DFT results

When C10H4N2S2 (P-1) is calculated with HSE06, the calculated direct band gap is 2.77 eV and the calculated Eg (with SOC) is 2.37 eV.
When In2Cs3F9 (No. 164) is calculated with r2SCAN, the In–F nearest-neighbor distance is 2.02 angstrom and the Cs–F nearest-neighbor distance is 3.04 angstrom.
We ran r2SCAN on Pd8La3Ca (No. 160) and found that its perceptual lightness L* is 76, its CIE a* is 4, its b* (CIELAB color) is -1 and its CIELAB chroma C* is 5.
When Y2O3 (R-3c) is calculated with r2SCAN, the mean atoms-in-molecules (AIM) basin volume for Y is 12.8 Å3 and the mean atoms-in-molecules (AIM) basin volume for O is 15.7 Å3.